1T-TaS2, Ge_{Ta} defect, 1 in every 9 substituted; rVV10; substitution energy: 2.19 eV
La2VPt3Si4 (P-4m2), Al substituting for Si (site 2 of 3), 1 in 16; SevenNet-0 (machine-learned potential); substitution energy: -0.25 eV